Calculated properties

- FrMgAlF6 [Imma]: r2SCAN + spin-orbit coupling valence-band spin splitting 0.00 meV, k-linear spin-splitting coefficient of the valence band 0.00 eV Å, conduction-band spin splitting Δc 0.00 meV, k-linear conduction-band spin-splitting coefficient 0.00 eV Å
- orthorhombic CoPTe [Pca21]: r2SCAN + spin-orbit coupling valence-band spin splitting 90 meV, conduction-band spin splitting Δc 4 meV
- tetragonal AgMgAsO4 [I-4]: r2SCAN + spin-orbit coupling valence-band spin splitting 47 meV, conduction-band spin splitting Δc 0.00 meV
- rhombohedral Ba4SrH10 [R-3m]: r2SCAN + spin-orbit coupling valence-band spin splitting 0.00 meV, k-linear spin-splitting coefficient of the valence band 0.00 eV Å, conduction-band spin splitting Δc 0.00 meV, k-linear conduction-band spin-splitting coefficient 0.00 eV Å
- monoclinic YbZrSi2O7 [C2]: r2SCAN + spin-orbit coupling valence-band spin splitting 4 meV, conduction-band spin splitting Δc 5 meV, k-linear conduction-band spin-splitting coefficient 0.10 eV Å
- Li3Ir2H9 [P63/mmc]: r2SCAN + spin-orbit coupling valence-band spin splitting 0.00 meV, k-linear spin-splitting coefficient of the valence band 0.00 eV Å, conduction-band spin splitting Δc 0.00 meV, k-linear conduction-band spin-splitting coefficient 0.00 eV Å
- LaWO4Cl [Pnma]: r2SCAN + spin-orbit coupling valence-band spin splitting 0.00 meV, k-linear spin-splitting coefficient of the valence band 0.00 eV Å, conduction-band spin splitting Δc 0.00 meV, k-linear conduction-band spin-splitting coefficient 0.00 eV Å
- monoclinic TaOBrCl2 [C2/m]: r2SCAN + spin-orbit coupling valence-band spin splitting 0.00 meV, k-linear spin-splitting coefficient of the valence band 0.00 eV Å, conduction-band spin splitting Δc 0.00 meV, k-linear conduction-band spin-splitting coefficient 0.00 eV Å
- K2Bi2SnSe6 [P-31m]: r2SCAN + spin-orbit coupling valence-band spin splitting 0.00 meV, k-linear spin-splitting coefficient of the valence band 0.00 eV Å, conduction-band spin splitting Δc 0.00 meV, k-linear conduction-band spin-splitting coefficient 0.00 eV Å
- orthorhombic Rb2PtS2 [Cmc21]: r2SCAN + spin-orbit coupling valence-band spin splitting 7 meV, k-linear spin-splitting coefficient of the valence band 0.08 eV Å, conduction-band spin splitting Δc 9 meV
- triclinic C23H22O5 [P1]: r2SCAN + spin-orbit coupling valence-band spin splitting 0.00 meV, conduction-band spin splitting Δc 0.00 meV
- orthorhombic K4Au2BiAs [Amm2]: r2SCAN + spin-orbit coupling valence-band spin splitting 6 meV, k-linear spin-splitting coefficient of the valence band 0.12 eV Å, conduction-band spin splitting Δc 18 meV, k-linear conduction-band spin-splitting coefficient 0.61 eV Å
- LiClF [P-1]: r2SCAN + spin-orbit coupling valence-band spin splitting 0.00 meV, k-linear spin-splitting coefficient of the valence band 0.00 eV Å, conduction-band spin splitting Δc 0.00 meV, k-linear conduction-band spin-splitting coefficient 0.00 eV Å
- bromide of Millon's base (Hg2NBr): r2SCAN + spin-orbit coupling valence-band spin splitting 0.00 meV, k-linear spin-splitting coefficient of the valence band 0.00 eV Å, conduction-band spin splitting Δc 0.00 meV, k-linear conduction-band spin-splitting coefficient 0.00 eV Å
- monoclinic C4H7O2N [P21]: r2SCAN + spin-orbit coupling valence-band spin splitting 0.00 meV, conduction-band spin splitting Δc 0.00 meV
- trigonal LaCuZnP2 [P3m1]: r2SCAN + spin-orbit coupling valence-band spin splitting 0.00 meV, conduction-band spin splitting Δc 0.00 meV
- monoclinic CsAgMgBr4 [P21/m]: r2SCAN + spin-orbit coupling valence-band spin splitting 0.00 meV, k-linear spin-splitting coefficient of the valence band 0.00 eV Å, conduction-band spin splitting Δc 0.00 meV, k-linear conduction-band spin-splitting coefficient 0.00 eV Å
- triclinic C16H24N6O8 [P-1]: r2SCAN + spin-orbit coupling valence-band spin splitting 0.00 meV, k-linear spin-splitting coefficient of the valence band 0.00 eV Å, conduction-band spin splitting Δc 0.00 meV, k-linear conduction-band spin-splitting coefficient 0.00 eV Å
- monoclinic CaTi2F10 [C2]: r2SCAN + spin-orbit coupling valence-band spin splitting 0.00 meV, conduction-band spin splitting Δc 0.00 meV
- monoclinic Sr5CaSb4 [C2/m]: r2SCAN + spin-orbit coupling valence-band spin splitting 0.00 meV, k-linear spin-splitting coefficient of the valence band 0.00 eV Å, conduction-band spin splitting Δc 0.00 meV, k-linear conduction-band spin-splitting coefficient 0.00 eV Å
- hexagonal RbNaAuH3 [P63/mmc]: r2SCAN + spin-orbit coupling valence-band spin splitting 0.00 meV, k-linear spin-splitting coefficient of the valence band 0.00 eV Å, conduction-band spin splitting Δc 0.00 meV, k-linear conduction-band spin-splitting coefficient 0.00 eV Å
- triclinic C5H12Cl2N4OZn [P-1]: r2SCAN + spin-orbit coupling valence-band spin splitting 0.00 meV, k-linear spin-splitting coefficient of the valence band 0.00 eV Å, conduction-band spin splitting Δc 0.00 meV, k-linear conduction-band spin-splitting coefficient 0.00 eV Å
- cubic PtIn6Ga2O8 [Fm-3m]: r2SCAN + spin-orbit coupling valence-band spin splitting 0.00 meV, k-linear spin-splitting coefficient of the valence band 0.00 eV Å, conduction-band spin splitting Δc 0.00 meV, k-linear conduction-band spin-splitting coefficient 0.00 eV Å
- monoclinic Rb4AuHBr2 [P2/m]: r2SCAN + spin-orbit coupling valence-band spin splitting 0.00 meV, k-linear spin-splitting coefficient of the valence band 0.00 eV Å, conduction-band spin splitting Δc 0.00 meV, k-linear conduction-band spin-splitting coefficient 0.00 eV Å
- triclinic Sr6Bi2O11 [P1]: r2SCAN + spin-orbit coupling valence-band spin splitting 0.00 meV, conduction-band spin splitting Δc 0.00 meV
- hexagonal BaAgP [P63/mmc]: r2SCAN + spin-orbit coupling valence-band spin splitting 0.00 meV, k-linear spin-splitting coefficient of the valence band 0.00 eV Å, conduction-band spin splitting Δc 0.00 meV, k-linear conduction-band spin-splitting coefficient 0.00 eV Å
- triclinic C14H10BrF3O4 [P-1]: r2SCAN + spin-orbit coupling valence-band spin splitting 0.00 meV, k-linear spin-splitting coefficient of the valence band 0.00 eV Å, conduction-band spin splitting Δc 0.00 meV, k-linear conduction-band spin-splitting coefficient 0.00 eV Å
- trigonal Rb3Mg2CdF9 [P-3m1]: r2SCAN + spin-orbit coupling valence-band spin splitting 0.00 meV, k-linear spin-splitting coefficient of the valence band 0.00 eV Å, conduction-band spin splitting Δc 0.00 meV, k-linear conduction-band spin-splitting coefficient 0.00 eV Å
- BaPd(PO4)2 [R-3]: r2SCAN + spin-orbit coupling valence-band spin splitting 0.00 meV, k-linear spin-splitting coefficient of the valence band 0.00 eV Å, conduction-band spin splitting Δc 0.00 meV, k-linear conduction-band spin-splitting coefficient 0.00 eV Å
- orthorhombic KCaCl3 [Cmcm]: r2SCAN + spin-orbit coupling valence-band spin splitting 0.00 meV, k-linear spin-splitting coefficient of the valence band 0.00 eV Å, conduction-band spin splitting Δc 0.00 meV, k-linear conduction-band spin-splitting coefficient 0.00 eV Å
- Bi2TeO6 [Cmce]: r2SCAN + spin-orbit coupling valence-band spin splitting 0.00 meV, k-linear spin-splitting coefficient of the valence band 0.00 eV Å, conduction-band spin splitting Δc 0.00 meV, k-linear conduction-band spin-splitting coefficient 0.00 eV Å
- rhombohedral KLi2SbI6 [R-3]: r2SCAN + spin-orbit coupling valence-band spin splitting 0.00 meV, k-linear spin-splitting coefficient of the valence band 0.00 eV Å, conduction-band split-off energy 0.38 eV, conduction-band spin splitting Δc 0.00 meV, k-linear conduction-band spin-splitting coefficient 0.00 eV Å